Simulation summary

With r2SCAN, we obtain for La4CoPd3 in Pmm2, No. 25 an orbital-resolved DOS at E_F for La 5d (eV⁻¹ per La atom) of 0.83, an orbital-resolved DOS at E_F for La 4f (eV⁻¹ per La atom) of 0.077, an orbital-resolved DOS at E_F for Co 3d (eV⁻¹ per Co atom) of 0.37 and an orbital-resolved DOS at E_F for Pd 4d (eV⁻¹ per Pd atom) of 0.097.
Calculations on Na3Ag3MnCl8 in R-3m, No. 166 with r2SCAN + spin-orbit coupling yield an anisotropy constant K of 0.0023 MJ/m³ and an anisotropy energy E_ani of 0.0049 meV per magnetic atom.
With r2SCAN, we obtain for Ba2RhPt3As4 in P-4m2 a volume of 20.9 Å³ per atom.
With r2SCAN+rVV10, we obtain for La4AsTeSe2 in P2/m, No. 10 an elastic shear modulus of 37.0 GPa, an E-modulus of 94.3 GPa, a ν of 0.27, a ρ of 6.37 g/cm^3, an inverse volume compressibility of 69.6 GPa and a universal anisotropy index A^U of 2.2.
Calculations on strontium in Fm-3m, No. 225 with r2SCAN yield an average atomic basin volume of strontium from Bader analysis of 57.1 Å³.
With r2SCAN, we obtain for FeIr in R-3m, No. 166 an abs(m_spin) on Fe (SOC) of 3.05 Bohr magnetons.
With r2SCAN, we obtain for V2Ir5Pd in Amm2 a real permittivity ε′ at 633 nm of 12 and an optical dielectric constant (imaginary part, 633 nm) of 54.
Calculations on Sr2(HF2)(PF6)F2 in P-1, No. 2 with r2SCAN yield a hole mass 17° off the (010) normal of 5.0 m_e and a hole effective mass m_h* at 17° from [100] of 14 m_e.